First-principles data

| Compound | System | Theory | Remark | Result |
|---|---|---|---|---|
| methylated amorphous SiO2 with 2.8 Si-CH3/nm² and 1.4 OH/nm² (model of SiOCH) | reaction O-H* + TiBr4 → O-TiBr3* + HBr at a full inhibitor layer of (dimethylamino)trimethylsilane (bound by SiMe3(NMe2) + H* → SiC3H9* + C2H7N; 0.7 per nm²), supercell area 1.45 nm², p_gas = 10 Pa | transition-state theory on HSE06-D3(BJ)//r2SCAN+rVV10 | not checked against measurements; one patch of a glass that a learned potential made; the slab may have a lower form; with estimated vibrations | log₁₀ of the net reaction rate per surface site (s⁻¹) at 250 °C, side reactions ignored -3.0; log₁₀ of the net reaction rate per surface site (s⁻¹) at 400 °C, side reactions ignored -2.4; log₁₀ of the net reaction rate per surface site (s⁻¹) at 550 °C, side reactions ignored -1.9 |
| low-density amorphous InGaZnO4 (5.53 g/cm³) | In atom (bonded to 6 O; 2.59 Å from the defect) at an O vacancy (charge +2; the missing O was bonded to 2 In, 1 Ga and 1 Zn; nearest metals Zn at 2.2 Å, In at 2.5 Å, In at 2.6 Å, Ga at 3.0 Å and Ga at 3.3 Å) | HSE06 on r2SCAN geometries | such values missed their lab check, which had only other elements; a learned potential made the glass; includes a lasting rearrangement of the glass | ¹¹⁵In NQCC (C_Q) -268 MHz |
| the gas-phase dissociative ionization e⁻ + CH3F → CH3 + F⁺ + 2 e⁻ | - | PBE0-D3(BJ)//ωB97X-D3(BJ) | - | 0 K thermochemical limit for the reaction 22.04 eV |
| Zn substituting for one Mo atom at a depth of 2.1 Å in Mo(110) | - | RPBE on rescaled rev-vdW-DF2 geometries | the same calculation in rev-vdW-DF2 missed its lab check on pure metals | Zn_Mo defect formation energy with chemical potentials from solid Zn and solid Mo 0.67 eV; segregation energy ΔE_seg referenced to a like site 4.4 Å beneath the surface (negative values favour this site) 0.14 eV |
| monoclinic (P21/c) Hf0.5Zr0.5O2 with Mg on 3.12% of the cation sites and compensating vacancies on 1.56% of the O sites | clamped to the polar phase's (111) plane at +1% biaxial strain, in its own lowest orientation, one quasi-random Zr16Hf15MgO63 cell | r2SCAN+rVV10 | - | V per cation 33.12 Å³; average in-plane stress (positive = tensile, negative = compressive) -4.8 GPa |
| hydroxylated (-111) surface of monoclinic ZrO2, with 4.5 bridging OH groups per nm² | reaction O-H* + MoCl5 → O-MoCl4* + HCl at a full inhibitor layer of butanethiol (bound by BuSH + OH* → C4H9S* + H2O; 3.0 per nm²), 1.33 nm² surface unit cell | HSE06-D3(BJ)//r2SCAN+rVV10 | not checked against measurements | reaction energy to the fully separated products, referenced to the separated reactants -1.35 eV |
| pseudomorphic Al0.5Ga0.5N on GaN(0001) | Al atom (bonded to 4 N at 1.90 to 1.91 Å; 1.0 Å into the Al0.5Ga0.5N from the interface at the N face (000-1) of GaN) in a stack | HSE06 ΔSCF | atoms' shifts narrowly missed their lab check; one small model of the interface; the alloy is an ordered stand-in; the frozen core made Al's shifts 12% off in test molecules | Al 2p binding energy shift relative to the average inside the Al0.5Ga0.5N layer -0.10 eV |
| aqueous cleavage of the Ge-Ge bond of Ge(OGeH3)3-GeH3 (a cluster model of germanium under its native oxide) by OH⁻ | 3 additional explicit water molecules, 1 M etchant, associative mechanism | LC-ωPBE-D3(BJ)/SMD//B3LYP-D4 | this method missed its lab check; the change with temperature is unreliable; ωB97M-V's barriers for Ge and SiGe are far above those from measured etch rates | log10 of the reaction rate per bond in 1/s from the Eyring equation at 80 °C with 1 M etchant -2.5 |